DFT results

DFT-PBEsol run on SrPb3 in Pm-3m finished: crystal density = 9.758 g/cm^3, ⟨d_NN⟩ = 3.494 Å, a-axis lattice constant = 4.942 Å, average Sr-site bond length (12 nearest neighbors) = 3.494 Å
DFT-PBEsol run on MgGeI4, sheet finished: VBM depth below vacuum = 5.80 eV
PET-OMat-S (machine-learned potential) run on PbFe2SnO6 in P4/mmm finished: softest optical mode frequency at q = 0 (negative if unstable) = -188.6 1/cm
LAK run on NbTiSr2O6 in P4/mmm, +0.8% uniaxial strain along [110] finished: density of electronic states g(E) within roughly 0.2 eV on either side of the Fermi level = 0.205 states/eV per atom